Calculated properties

* ilmenite cadmium metastannate [R-3, No. 148], (11-20) biaxial strain, ε = +4.5%: DFT-PBEsol computed lowest direct bandgap 0.833 eV; vs measured: unstrained CdSnO3 (ilmenite, R-3): band gap 3.07 eV
* trigonal lanthanum yttriate [P3m1, No. 156], keeping the LaScO3 lattice: HSE03 computed lowest direct bandgap 5.782 eV
* Ba4PbSn5O15 [P4/mmm]: HSE06@PBE computed lowest direct bandgap 3.071 eV
* rhombohedral NbRbN2 [R-3m, No. 166]: GW (G0W0 from PBE) computed lowest direct bandgap 1.943 eV
* rutile (titanium(IV) oxide), under uniaxial strain of +1.5% in the [110] direction: DFT-HSE06 computed lowest direct bandgap 3.323 eV; vs measured: unstrained TiO2 (rutile, P42/mnm): smallest direct gap 3.2 eV
* tetragonal CaLi2I4 [P-42m, No. 111]: DFT-HSE06 computed lowest direct bandgap 5.102 eV
* orthorhombic Mo3WSe8 [Pmm2, No. 25]: GLLB-SC computed lowest direct bandgap 1.637 eV
* orthorhombic ZrCuAgS3 [Cmcm, No. 63], keeping the KCuZrS3 lattice: DFT-PBE computed lowest direct bandgap 0.326 eV